Calculated properties

1. reaction Rh(C2H4)2(Cp)* + O* → Rh(cyclo[CCHCHCHCH])(C2H4)2* + OH* on Rh(111) precovered with 5.1 O per nm², periodic surface cell of 1.57 square nanometres: harmonic transition-state theory on r²SCAN+rVV10//rev-vdW-DF2 (remark: the same calculation in rev-vdW-DF2 missed its lab check on clean surfaces' barriers; the slab's lower magnetic state isn't used; may be too fast, as any rise to the separated fragments isn't counted) log10 of the forward rate constant in s⁻¹ (200 °C, per site at unit coverages) 2.1, log10 of the forward rate constant in s⁻¹ (300 °C, per site at unit coverages) 3.9, log10 of the forward rate constant in s⁻¹ (400 °C, per site at unit coverages) 5.2